Calculated properties

With r²SCAN+rVV10, we obtain for monolayer In2S2Se in the α-In2Se3 structure with atomic sequence S–In–S–In–Se from bottom to top (uniform polarization switching at frozen lattice from the bottom-fourfold, top-sixfold state, s is the path length over every atom, polar form with fourfold metal below) (remark: not checked against measurements) an electrostatic potential difference at s = 2.72 Å (top vacuum minus bottom vacuum) of 0.46 V, an electrostatic potential difference at s = 3.11 Å (top vacuum minus bottom vacuum) of 0.89 V, an electrostatic potential difference at s = 3.5 Å (top vacuum minus bottom vacuum) of 1.22 V, an electrostatic potential difference at s = 3.76 Å (top vacuum minus bottom vacuum) of 1.40 V, an electrostatic potential difference at s = 4.14 Å (top vacuum minus bottom vacuum) of 1.59 V and an electrostatic potential difference at s = 4.51 Å (top vacuum minus bottom vacuum) of 1.69 V.